Calculated properties

formula & space group & functional & calculated smallest direct gap [eV] \\
\hline
AsCaLi & P-6m2 & GW (G₀W₀@PBEsol) & 1.895 \\
triclinic GaPS2Se2 & P1 & HSE06 hybrid DFT & 3.365 \\